DFT results

According to r²SCAN, O8RbSe2Y (P-3, no. 147) has an electron DOS mass m_de of 0.63 m_e, an effective density of states in the conduction band at 300 K of 1.2e+19 cm⁻³, an energy difference between the first and second conduction bands of 1.13 eV, a m_h* of 11 m_e, a m*_DOS,h of 19 m_e and a VB effective density of states at 300 K of 2e+21 cm⁻³. According to r2SCAN+rVV10, AuRbSe2TeU (Cmcm, no. 63) has an electron DOS mass m_de of 5.9 m_e, an effective density of states in the conduction band at 300 K of 3.6e+20 cm⁻³, a splitting between the lowest CB and the next like-spin CB of 0.01 eV, a m_h* of 1.6 m_e, a m*_DOS,h of 2.5 m_e and a VB effective density of states at 300 K of 9.8e+19 cm⁻³. At the r²SCAN level, Rb2Ti3O7 (P21/m) shows an electron DOS mass m_de of 6.6 m_e, an effective density of states in the conduction band at 300 K of 4.3e+20 cm⁻³, an energy difference between the first and second conduction bands of 0.04 eV, a m_h* of 9.7 m_e, a m*_DOS,h of 14 m_e and a VB effective density of states at 300 K of 1.4e+21 cm⁻³. According to r²SCAN, B15K7Lu2O30Sr (R32, no. 155) has an electron DOS mass m_de of 0.62 m_e, an effective density of states in the conduction band at 300 K of 1.2e+19 cm⁻³, an energy difference between the first and second conduction bands of 0.97 eV, a m_h* of 4.4 m_e, a m*_DOS,h of 9.7 m_e and a VB effective density of states at 300 K of 7.6e+20 cm⁻³. According to r²SCAN, CuAu-ordered AlCuS2 has an electron DOS mass m_de of 0.27 m_e, an effective density of states in the conduction band at 300 K of 3.5e+18 cm⁻³, an energy difference between the first and second conduction bands of 0.34 eV, a m_h* of 1.2 m_e, a m*_DOS,h of 2.1 m_e and a VB effective density of states at 300 K of 7.8e+19 cm⁻³. Experimentally, AlCuS2 (I-42d) has a hole mass of 1.1 m_e (single crystal, heavy holes, topmost valence band V1, from exciton translation mass 1.0-1.3, exciton reflectivity analysis). At the r²SCAN level, Ba2HO3Y (P4/nmm, no. 129) shows an electron DOS mass m_de of 1.0 m_e, an effective density of states in the conduction band at 300 K of 2.6e+19 cm⁻³, an energy difference between the first and second conduction bands of 0.61 eV, a m_h* of 2.9 m_e, a m*_DOS,h of 5.5 m_e and a VB effective density of states at 300 K of 3.2e+20 cm⁻³. At the r2SCAN+rVV10 level, C12H10B2N2O2 (P21/c, no. 14) shows an electron DOS mass m_de of 6.3 m_e, an effective density of states in the conduction band at 300 K of 3.9e+20 cm⁻³, an energy difference between the first and second conduction bands of 0.00 eV, a m_h* of 2.4 m_e, a m*_DOS,h of 5.2 m_e and a VB effective density of states at 300 K of 3e+20 cm⁻³. At the r2SCAN+rVV10 level, Cs3NpS9U2 (P-3m1, no. 164) shows an electron DOS mass m_de of 20 m_e, an effective density of states in the conduction band at 300 K of 2.3e+21 cm⁻³, a splitting between the lowest CB and the next like-spin CB of 0.00 eV, an exchange splitting between the conduction band minima of the two spin channels of 0.02 eV, a m_h* of 1.2 m_e and a m*_DOS,h of 0.72 m_e.